DFT results

Task: estimate the r²SCAN result for a neutral Nb-on-Zr antisite in Nb5ZrN6 (space group R32, rhombohedral) (48-atom host supercell).
Answer: density of electronic states g(E) within roughly 0.4 eV on either side of the Fermi level 0.270 states/eV per atom

Task: estimate the HSE result for a Hg atom occupying a Zn lattice site (site 2 of 3) in In3Zn4Sr2Ge (space group C222, orthorhombic) (1-in-12 replacement).
Answer: density of electronic states g(E) within roughly 0.4 eV on either side of the Fermi level 0.317 states/eV per atom